Simulation summary

Ag2ZnSiO4 in Pc, monoclinic, -0.8% biaxial strain parallel to (001); DFT (r2SCAN); energy difference ΔE with respect to the unstrained lattice 0.641 meV/atom; direction-averaged in-plane stress σip (positive for tension) -0.860 GPa
Sn4SSe3 in C2/m, monoclinic, under uniaxial strain of -0.8% in the [001] direction; DFT (r2SCAN); energy difference ΔE with respect to the unstrained lattice 0.369 meV/atom; axial stress under uniaxial loading (tensile positive) -0.491 GPa